DFT (r2SCAN) gives Na2CoMn2S6 (space group C2/m) a field gradient Vzz (Na) of -0.70 ×10²¹ V/m², a field gradient's asymmetry (Na) of 0.13, a quadrupole coupling size (Na) of 1.76 MHz, a highest NQR line (Na) of 0.884 MHz, a field gradient Vzz (Co) of 0.77 ×10²¹ V/m² and a field gradient's asymmetry (Co) of 0.91. DFT (r2SCAN) gives SrCuOSe (space group P63mc) a field gradient Vzz (Se) of -11.7 ×10²¹ V/m² and a field gradient's asymmetry (Se) of 0.00. r2SCAN+rVV10 gives C14H12INTe (space group P-1) a mean Bader basin volume (C) of 11.0 Å³, a mean Bader basin volume (H) of 6.6 Å³, a mean Bader basin volume (N) of 12.6 Å³, a mean Bader basin volume (Te) of 33.9 Å³ and a mean Bader basin volume (I) of 52.3 Å³. DFT (r2SCAN) gives ScZr4P5 (space group I4/mmm) a unscreened plasma energy of free electrons of 5.77 eV, a least unscreened plasma energy over polarisations of 5.37 eV, a lowest plasmon of 18.54 eV, a sunlight absorbed by an opaque piece of 44 %, a daylight through a 10 nm film of 43 % and a width of hyperbolic range of 0.00 eV. r2SCAN+SOC predicts that HgPdCl6 (space group P-31c) has a valence spin splitting of 0.00 meV, a valence spin splitting coefficient α of 0.00 eV Å, a conduction spin splitting of 0.00 meV and a conduction spin splitting coefficient α of 0.00 eV Å. DFT (r2SCAN) gives Mg4GaBi2 (space group P1) (remark: metallic, and in good metals electrons carry most of the heat) a bulk over shear modulus of 2.62, a longitudinal sound speed of 3.04 km/s, a transverse sound speed of 1.53 km/s, a mean sound speed of 1.72 km/s, a Debye temperature of 176 K and a minimum lattice thermal conductivity of 0.40 W/(m K). DFT (r2SCAN) gives marcasite iron(II) disulfide a mean Bader charge (Fe) of 0.80 e and a mean Bader charge (S) of -0.40 e. DFT (r2SCAN) predicts that NiRu2Ga3 (space group Cmmm) (remark: metallic, and in good metals electrons carry most of the heat) has a bulk over shear modulus of 2.08, a longitudinal sound speed of 5.82 km/s, a transverse sound speed of 3.15 km/s, a mean sound speed of 3.51 km/s, a Debye temperature of 445 K and a minimum lattice thermal conductivity of 1.2 W/(m K).